Calculated properties

We ran r²SCAN+U on La2CuTiO6 [P21/c] and found that its n(La 5d) per atom summed over filled states is 1.1, its occupied La 5d band center relative to the valence band maximum is -3.08 eV, its n(La 4f) per atom summed over filled states is 0.2, its occupied La 4f band center relative to the valence band maximum is -2.07 eV, its n(Cu 3d) per atom summed over filled states is 9.2 and its occupied Cu 3d band center relative to the valence band maximum is -3.63 eV.
When La8ZnGa2 [C2/m] is calculated with DFT-r2SCAN, the n(La 5d) per atom summed over filled states is 2.3, the barycentre of the filled part of the La 5d band referenced to the Fermi energy is -1.16 eV, the n(La 4f) per atom summed over filled states is 0.1, the barycentre of the filled part of the La 4f band referenced to the Fermi energy is -0.76 eV, the n(Zn 3d) per atom summed over filled states is 9.9 and the barycentre of the filled part of the Zn 3d band referenced to the Fermi energy is -7.16 eV.
We ran DFT-r2SCAN on YTiP2 [R-3m] and found that its n(Y 4d) per atom summed over filled states is 2.2, its n(Ti 3d) per atom summed over filled states is 2.8, its barycentre of the filled part of the Ti 3d band referenced to the Fermi energy is -2.78 eV, its n(P 3p) per atom summed over filled states is 3.9 and its barycentre of the filled part of the P 3p band referenced to the Fermi energy is -3.41 eV.
When LaGaSe2 [Pm] is calculated with r²SCAN+rVV10, the n(Se 4p) per atom summed over filled states is 4.5 and the occupied Se 4p band center relative to the valence band maximum is -3.17 eV.
We ran r²SCAN+rVV10 on BaPtBi2 [Cmcm] and found that its n(Ba 5p) per atom summed over filled states is 6.0, its barycentre of the filled part of the Ba 5p band referenced to the Fermi energy is -14.11 eV, its n(Pt 5d) per atom summed over filled states is 9.2, its barycentre of the filled part of the Pt 5d band referenced to the Fermi energy is -3.33 eV, its n(Bi 6s) per atom summed over filled states is 1.8 and its barycentre of the filled part of the Bi 6s band referenced to the Fermi energy is -11.19 eV.
We ran DFT-r2SCAN on CsNi(SCN)3 [P21/c] and found that its n(N 2p) per atom summed over filled states is 3.8, its occupied N 2p band center relative to the valence band maximum is -4.04 eV, its n(S 3p) per atom summed over filled states is 4.3 and its occupied S 3p band center relative to the valence band maximum is -2.50 eV.
When NaIn2PaBr8 [P2/m] is calculated with r²SCAN+rVV10, the n(In 5s) per atom summed over filled states is 1.9, the occupied In 5s band center relative to the valence band maximum is -2.60 eV, the n(In 5p) per atom summed over filled states is 0.9, the n(Pa 6d) per atom summed over filled states is 2.6, the n(Pa 5f) per atom summed over filled states is 1.7 and the occupied Pa 5f band center relative to the valence band maximum is -2.72 eV.
When Rb2AgGaF6 [Fm-3m] is calculated with DFT-r2SCAN, the n(Ga 4p) per atom summed over filled states is 0.6, the occupied Ga 4p band center relative to the valence band maximum is -5.17 eV, the n(F 2p) per atom summed over filled states is 5.7 and the occupied F 2p band center relative to the valence band maximum is -3.65 eV.
When BaIn4Ga [Cmcm] is calculated with DFT-r2SCAN, the n(Ba 5p) per atom summed over filled states is 5.9, the barycentre of the filled part of the Ba 5p band referenced to the Fermi energy is -14.04 eV, the n(In 5s) per atom summed over filled states is 1.3, the barycentre of the filled part of the In 5s band referenced to the Fermi energy is -4.91 eV, the n(In 5p) per atom summed over filled states is 1.9 and the barycentre of the filled part of the In 5p band referenced to the Fermi energy is -2.97 eV.
When CaMnSn [P4/nmm] is calculated with DFT-r2SCAN, the n(Mn 3d) per atom summed over filled states is 5.5, the occupied Mn 3d band center relative to the valence band maximum is -3.57 eV, the n(Sn 5s) per atom summed over filled states is 1.6, the occupied Sn 5s band center relative to the valence band maximum is -7.55 eV, the n(Sn 5p) per atom summed over filled states is 4.1 and the occupied Sn 5p band center relative to the valence band maximum is -2.14 eV.
We ran r²SCAN+rVV10 on C16H18ClN3O [P-1] and found that its n(C 2p) per atom summed over filled states is 2.8, its occupied C 2p band center relative to the valence band maximum is -5.31 eV, its n(H 1s) per atom summed over filled states is 0.7, its occupied H 1s band center relative to the valence band maximum is -5.82 eV, its n(O 2p) per atom summed over filled states is 4.7 and its occupied O 2p band center relative to the valence band maximum is -3.76 eV.
We ran DFT-r2SCAN on Ba8Sr2Ca [C2/m] and found that its n(Ba 5p) per atom summed over filled states is 6.0 and its barycentre of the filled part of the Ba 5p band referenced to the Fermi energy is -14.70 eV.
When CaAu6Zn2 [P6/mmm] is calculated with DFT-r2SCAN, the n(Au 5d) per atom summed over filled states is 9.8, the barycentre of the filled part of the Au 5d band referenced to the Fermi energy is -4.81 eV, the n(Zn 3d) per atom summed over filled states is 10 and the barycentre of the filled part of the Zn 3d band referenced to the Fermi energy is -7.61 eV.
When CaI2·2H2O [C2/m] is calculated with r²SCAN+rVV10, the n(O 2p) per atom summed over filled states is 5.1, the occupied O 2p band center relative to the valence band maximum is -4.86 eV, the n(H 1s) per atom summed over filled states is 0.4, the occupied H 1s band center relative to the valence band maximum is -7.71 eV, the n(I 5p) per atom summed over filled states is 5.7 and the occupied I 5p band center relative to the valence band maximum is -0.88 eV.
When ordered Ca4Sb2.5P0.5 [I-4] is calculated with r²SCAN+rVV10, the n(Sb 5s) per atom summed over filled states is 1.8, the barycentre of the filled part of the Sb 5s band referenced to the Fermi energy is -8.30 eV, the n(Sb 5p) per atom summed over filled states is 4.7, the barycentre of the filled part of the Sb 5p band referenced to the Fermi energy is -1.36 eV, the n(P 3p) per atom summed over filled states is 4.9 and the barycentre of the filled part of the P 3p band referenced to the Fermi energy is -1.34 eV.
When Y2GaSn [Amm2] is calculated with DFT-r2SCAN, the n(Y 4d) per atom summed over filled states is 2.0, the barycentre of the filled part of the Y 4d band referenced to the Fermi energy is -1.71 eV, the n(Ga 4s) per atom summed over filled states is 1.2, the barycentre of the filled part of the Ga 4s band referenced to the Fermi energy is -6.19 eV, the n(Ga 4p) per atom summed over filled states is 2.4 and the barycentre of the filled part of the Ga 4p band referenced to the Fermi energy is -2.04 eV.